* GaIn3Sb4 (space group Amm2), +1.2% uniaxial strain along [010]: SevenNet-l3i5 (machine-learned potential) strain-induced change in total energy 0.561 meV/atom, uniaxial stress σ (positive in tension) 0.429 GPa
* HfTiW2Si4 (space group Pmm2): r2SCAN meta-GGA D_calc 9.441 g/cc, mean distance to the closest neighbouring atom 2.576 Å, unit-cell parameter a 3.020 Å, cell parameter along the b axis 7.865 Å, c-axis lattice parameter 5.231 Å, average nearest-neighbor distance at the 6-coordinate W site 2.553 Å
* TiPdSi4 (space group R-3m): PET-OMat-S (machine-learned potential) lowest optical phonon frequency at Γ (imaginary shown as negative) 102.9 cm^-1
* matlockite-type BaFCl (space group P4/nmm), on the lattice of BaFBr: CHGNet 0.3.0 (machine-learned potential) (remark: without LO-TO splitting) highest optical phonon frequency at Γ 212 cm^-1